{"compound": "bare Rh(111) slab", "system": "N atom (in C2H6N; bonded to 2 C, and to 2 Rh of the surface) of the adsorbed product of the step Hf(NMe2)4 → Hf(NMe2)3* + NMe2*, areal coverage of 1.01 per square nanometer", "method": "r2SCAN+rVV10", "remark": "the product may have lower forms", "shortest bond length N-C [Å]": 1.46, "longest bond length N-C [Å]": 1.47, "shortest bond length N-Rh (to the surface) [Å]": 2.06, "longest bond length N-Rh (to the surface) [Å]": 2.16, "height above the adsorbate-free surface's top heavy atom [Å]": 1.8}
{"compound": "bare amorphous InGaZnO4 substrate", "system": "N atom (in C2H6N; bonded to 2 C, and to Ga of the surface) of the adsorbed product of the step Ta(NMe2)5 → Ta(NMe2)4* + NMe2*, areal coverage of 0.86 per square nanometer", "method": "r2SCAN+rVV10", "remark": "one small patch, and a learned potential made the glass; the product may have lower forms", "shortest bond length N-C [Å]": 1.47, "longest bond length N-C [Å]": 1.48, "bond length N-Ga (to the surface) [Å]": 1.89, "height above the adsorbate-free surface's top heavy atom [Å]": 0.6}
{"compound": "(101) face of alpha-cristobalite SiO2 carrying 4.9 hydroxyls per square nanometre as single silanols", "system": "N atom (in C7H12HfN; bonded to 2 C and Hf; accepting an H bond from O) of the adsorbed product of the step O-Hf(C5H5)(NMe2)2* + H2 → O-HfH(C5H5)(NMe2)* + HNMe2 (earlier: HfCp(NMe2)3 binds at O-H and loses NMe2 as HNMe2), areal coverage of 0.61 per square nanometer", "method": "r2SCAN+rVV10", "remark": "the product may have lower forms", "shortest bond length N-C [Å]": 1.45, "longest bond length N-C [Å]": 1.46, "bond length N-Hf [Å]": 2.06, "hydrogen-bond length from H to its acceptor (accepted from O) [Å]": 1.75, "height above the adsorbate-free surface's top heavy atom [Å]": 1.8}
{"compound": "amorphous Si3N4 (NH2: 4.3 nm⁻², NH: 4.3 nm⁻²)", "system": "N atom (bonded to 2 C and Zr, and to Si of the surface) of intact adsorbed Zr(NMe2)4, areal coverage of 0.86 per square nanometer", "method": "r2SCAN+rVV10", "remark": "one small patch, and a learned potential made the glass; the surface is metastable, as it has a lower form; partly dissociated, with a bond stretched by over 18%; a bond of the surface opens", "shortest bond length N-C [Å]": 1.47, "longest bond length N-C [Å]": 1.48, "bond length N-Zr [Å]": 2.45, "bond length N-Si (to the surface) [Å]": 1.82, "height above the adsorbate-free surface's top heavy atom [Å]": 0.4}
{"compound": "bare monoclinic HfO2(-111)", "system": "N atom (bonded to 2 C and Si, and to Hf of the surface) of intact adsorbed SiMe3(NMe2), coverage 0.76 per nm²", "method": "r2SCAN+rVV10", "shortest bond length N-C [Å]": 1.48, "longest bond length N-C [Å]": 1.49, "bond length N-Si [Å]": 1.82, "bond length N-Hf (to the surface) [Å]": 2.51, "height above the adsorbate-free surface's top heavy atom [Å]": 1.7}
{"compound": "bare CoSi2(111), ending in a Si-Co-Si trilayer", "system": "N atom (bonded to 2 C and Zr) of intact adsorbed Zr(NEtMe)4, coverage 0.91 per nm²", "method": "r2SCAN+rVV10", "shortest bond length N-C [Å]": 1.45, "longest bond length N-C [Å]": 1.46, "bond length N-Zr [Å]": 2.12, "height above the adsorbate-free surface's top heavy atom [Å]": 4.0}
{"compound": "ZrO2(-111) (monoclinic, hydroxylated, bridging OH at 4.5 nm⁻²)", "system": "N atom (in C9H17N2Zr; bonded to 2 C and Zr, and to Zr of the surface; one of 2 alike) of the adsorbed product of the step O-H* + ZrCp(NMe2)3 → O-Zr(C5H5)(NMe2)2* + HNMe2, areal coverage of 0.75 per square nanometer", "method": "r2SCAN+rVV10", "remark": "the product may have lower forms", "shortest bond length N-C [Å]": 1.46, "longest bond length N-C [Å]": 1.47, "bond length N-Zr [Å]": 2.24, "bond length N-Zr (to the surface) [Å]": 2.43, "height above the adsorbate-free surface's top heavy atom [Å]": 1.0}
{"compound": "bare Mo(110) slab", "system": "N atom (bonded to 2 C and Ti, and to Mo of the surface; one of 3 alike) of intact adsorbed Ti(NMe2)4, areal coverage of 0.89 per square nanometer", "method": "r2SCAN+rVV10", "shortest bond length N-C [Å]": 1.46, "longest bond length N-C [Å]": 1.47, "bond length N-Ti [Å]": 2.07, "bond length N-Mo (to the surface) [Å]": 2.25, "height above the adsorbate-free surface's top heavy atom [Å]": 2.4}
{"compound": "hydroxylated α-Al2O3(0001), with 15.3 bridging OH per nm²", "system": "N atom (in C6H17HfN2O; bonded to 2 C and Hf; one of 2 alike) of the adsorbed product of the step O-Hf(NEtMe)3* + H2O → O-Hf(NEtMe)2(OH)* + HNEtMe (earlier: Hf(NEtMe)4 binds at O-H and loses NEtMe as HNEtMe), coverage 0.73 per nm²", "method": "r2SCAN+rVV10", "remark": "the product may have lower forms", "shortest bond length N-C [Å]": 1.44, "longest bond length N-C [Å]": 1.45, "bond length N-Hf [Å]": 2.05, "height above the adsorbate-free surface's top heavy atom [Å]": 2.8}
{"compound": "bare Cu(111)", "system": "N atom (bonded to 2 C and Hf, and to Cu of the surface; one of 3 alike) of intact adsorbed HfCp(NMe2)3, coverage 0.67 per nm²", "method": "r2SCAN+rVV10", "shortest bond length N-C [Å]": 1.46, "longest bond length N-C [Å]": 1.47, "bond length N-Hf [Å]": 2.13, "bond length N-Cu (to the surface) [Å]": 2.20, "height above the adsorbate-free surface's top heavy atom [Å]": 2.5}
{"compound": "bare TiN(100)", "system": "N atom (bonded to 2 C and Si) of intact adsorbed SiH3(NiPr2), coverage 0.86 per nm²", "method": "r2SCAN+rVV10", "shortest bond length N-C [Å]": 1.49, "longest bond length N-C [Å]": 1.50, "bond length N-Si [Å]": 1.77, "height above the adsorbate-free surface's top heavy atom [Å]": 2.7}
{"compound": "Ru(0001) with a quarter monolayer of atomic oxygen adsorbed at hcp hollows in a (2×2) arrangement", "system": "N atom (in C6H14NSi; bonded to 2 C and Si) of reacted SiH3(NiPr2) (split into C6H14NSi (on O and Ru) and 3 × H (on Ru)), areal coverage of 0.99 per square nanometer", "method": "r2SCAN+rVV10", "remark": "other products may be lower", "shortest bond length N-C [Å]": 1.47, "longest bond length N-C [Å]": 1.48, "bond length N-Si [Å]": 1.70, "height above the adsorbate-free surface's top heavy atom [Å]": 2.2}